Computed values

Within r²SCAN, ZrVSn [I4/mmm, No. 139] is found to have a formation energy per atom of -0.40 eV/atom.
GaRe2Se5 [P-1, No. 2] was studied in r2SCAN+rVV10, where its formation energy per atom equals -0.50 eV/atom.
CaLaAg2O4 [P4/mmm, No. 123] was studied in GGA-PBEsol, where its formation energy per atom equals -1.73 eV/atom.
CaLuHf2N4 [R-3m] was studied in r²SCAN, where its formation energy per atom equals -1.94 eV/atom.
Within r2SCAN+rVV10, Ag3TaTe4 [P-43m, No. 215] is found to have a formation energy per atom of -0.21 eV/atom.
Tb4CuAl12 [Im-3m, No. 229] was studied in r²SCAN, where its formation energy per atom equals -0.46 eV/atom.
Zn4Si [P-3m1, No. 164] was studied in r²SCAN, where its formation energy per atom equals 0.12 eV/atom.
Within r²SCAN, LuBeScHfO6 [P21, No. 4] is found to have a formation energy per atom of -3.47 eV/atom.
Within r²SCAN, La2Ni2In [P4/mbm, No. 127] is found to have a formation energy per atom of -0.44 eV/atom.
Within r²SCAN, Y4ZnS3 [I4/mmm, No. 139] is found to have a formation energy per atom of -1.80 eV/atom.
Within r²SCAN, PtCu3Be4 [I4/mmm] is found to have a formation energy per atom of -0.28 eV/atom.
BaMnFeF7 [P21/c, No. 14] was studied in r2SCAN+U, where its formation energy per atom equals -3.25 eV/atom.